At the LDA level, rhombohedral LaY2ScO6 in R3 shows a hole mass (harmonic mean over directions) of 1.512 m_e.

At the LDA level, monoclinic Zr2TiGeO8 in Cm (+3% equibiaxial strain in (100), other strain components zero) (remark: doubtful) shows a hole mass (harmonic mean over directions) of 8.001 m_e.

At the GFN1-xTB (tight binding) level, monoclinic GeSi2N4 in Pm (biaxial ε∥ = -2.4%, (100) plane) shows a hole mass (harmonic mean over directions) of 2.152 m_e, an energy relative to the unstrained cell of 12.96 meV/atom and a mean in-plane stress, positive in tension of -7.476 GPa.

According to PBEsol, zinc-blende ZnS in F-43m ([001] axis strained by +1.6%, remaining dimensions unchanged) has a hole mass (harmonic mean over directions) of 0.352 m_e, an energy relative to the unstrained cell of 1.232 meV/atom and a uniaxial stress, positive in tension of 1.695 GPa. Measurements on unstrained ZnS (zincblende, F-43m) find a hole mass of 0.59 m_e (300 K).

According to PBE, SiO2 in Fd-3m (at 1.5 GPa) (remark: doubtful) has a hole mass (harmonic mean over directions) of 1.587 m_e.

At the r2SCAN level, monoclinic Cd4SSe2Te in Pm (+2% equibiaxial strain in (001), other strain components zero) shows a hole mass (harmonic mean over directions) of 0.263 m_e and a mean in-plane stress, positive in tension of 2.060 GPa.

According to r2SCAN, rhombohedral Mg4TeSe3 in R3m (biaxial ε∥ = -2%, (0001) plane) has a hole mass (harmonic mean over directions) of 0.504 m_e.

According to PBE, trigonal MgCdZnTe3 in P3m1 has a hole mass (harmonic mean over directions) of 0.228 m_e, a shear modulus (Hill average) of 14.89 GPa, a Young's modulus (Hill average) of 39.38 GPa, an elastic constant C11 of 59.16 GPa and an elastic constant C12 of 25.90 GPa.